We ran DFT (LDA) on Sr6TeS4Se in C2/m, monoclinic (remark: doubtful: it includes the strain energy of another functional's geometry) and found that its mixing enthalpy with respect to C2/m Sr6S5Se and C2/m Sr6Te5Se is 26.95 meV per atom. When Sr6Te4SSe in C2/m, monoclinic is calculated with hybrid DFT (HSE06), the mixing enthalpy with respect to C2/m Sr6S5Se and C2/m Sr6Te5Se is 23.82 meV per atom.